First-principles data

compound & space group & system & theory & result \\
\hline
TaTi$_{3}$Si$_{4}$ & Pmmm & - & r2SCAN & a-axis lattice constant 3.578 angstrom; unit-cell edge length b 4.398 angstrom; cell length c 7.537 angstrom \\
Zr$_{3}$Ti$_{2}$Si$_{3}$ & P6$_{3}$/mcm & - & PBE & a-axis lattice constant 7.805 angstrom; cell length c 5.332 angstrom \\
Ga$_{2}$Al$_{3}$As$_{4}$Sb & R3m & silicon atom occupying an aluminum lattice site (site 1 of 3), site fraction 1/12 & PBEsol & a-axis lattice constant 4.082 angstrom; cell length c 49.60 angstrom; ⟨d⟩ from the doped site to its 4 NNs 2.426 angstrom; ΔV/V (per-atom volumes) -0.236 % \\
TiPdGe & P31m & silicon atom occupying a germanium lattice site (next to 3 Pd and 6 Ti), site fraction 1/9 & PBE & a-axis lattice constant 6.627 angstrom; cell length c 3.737 angstrom; ⟨d⟩ from the doped site to its 9 NNs 2.619 angstrom; ΔV/V (per-atom volumes) -0.515 % \\
Cd$_{5}$HgSe$_{5}$Te & P3m1 & lithium atom occupying a cadmium lattice site (site 4 of 5), site fraction 1/15 & PBEsol & a-axis lattice constant 4.325 angstrom; cell length c 21.34 angstrom; ΔV/V (per-atom volumes) -1.165 % \\
Cu2Ga2S3Se & C2 & Pd substituting for Cu, 12.5% Pd & PBEsol & a-axis lattice constant 12.01 angstrom; unit-cell edge length b 5.350 angstrom; cell length c 5.411 angstrom; ⟨d⟩ from the doped site to its 4 NNs 2.389 angstrom; ΔV/V (per-atom volumes) 0.711 % \\
Ga$_{6}$P$_{5}$As & Pm & lead atom occupying a gallium lattice site (site 3 of 6), site fraction 1/12 & PBE & a-axis lattice constant 6.895 angstrom; unit-cell edge length b 3.974 angstrom; cell length c 9.714 angstrom; ⟨d⟩ from the doped site to its 4 NNs 2.664 angstrom; ΔV/V (per-atom volumes) 4.168 % \\
Ge$_{3}$Si & C2/m & bismuth atom occupying a germanium lattice site (site 3 of 3), 8.33% Bi-doped & PBEsol & a-axis lattice constant 13.39 angstrom; unit-cell edge length b 4.044 angstrom; cell length c 6.991 angstrom; ⟨d⟩ from the doped site to its 4 NNs 2.705 angstrom; ΔV/V (per-atom volumes) 5.040 % \\